DFT results

formula & space group & method & maximum longitudinal piezoelectric stress coefficient [C/m2] & piezoelectric charge coefficient d$_{33}$ along the direction of its maximum [pC/N] & highest piezoelectric charge constant in shear [pC/N] & hydrostatic piezoelectric coefficient d$_{h}$ [pC/N] & largest thin-film transverse piezoelectric coefficient e31,f [C/m2] \\
\hline
monoclinic Bi$_{2}$FeGaO$_{6}$ & Pc, #7 & r2SCAN+U & 5.16 & 135.0 & 264.1 & 31.1 & 7.39 \\